First-principles data

Q: What does r²SCAN+rVV10 give for magnesium thallium antimonide (MgTlSb) (Pnma, No. 62)?
A: The slope of Eg versus pressure is -53.6 meV/GPa, the computed bandgap volume deformation potential αV is 2.00 eV, the computed hydrostatic deformation potential of the lowest direct gap (dE/d ln V) is 1.12 eV and the inverse volume compressibility is 37.3 GPa.

Q: What does DFT-r2SCAN give for rubidium uranium neptunium nitride (Rb2UNpN4) (P2/m, No. 10)?
A: The volume is 18.2 Å^3/atom.